At the r2SCAN+rVV10 level, the band of the antisymmetric C-H stretch of CH3 bonded to Si (18 modes per cell) on amorphous SiO₂ surface carrying 2.1 × 10¹⁴ OSi(CH3)3/cm² and 2.1 × 10¹⁴ OH/cm² (cell area 1.5 nm²) (remark: not checked against measurements; one small patch, and a learned potential made the glass) shows an infrared intensity (per cell, field normal to the surface) of 29 km/mol. At the GGA-PBEsol level, the band of the bend of SiH bonded to three Si (the lower in wavenumber of 2 such; one mode per cell) at the reacting site after the step Si2H5* → SiH* + SiH4(g) (at two bonded surface atoms (Si-Si2H5 and Si-H)) on (110)-oriented silicon with hydrogen surface termination outside the reaction site (cell area 1.3 nm²) (remark: not checked against measurements; the product may have lower forms; rough, from few k-points) shows an infrared intensity (per cell, summed over both in-plane directions) of 140 km/mol.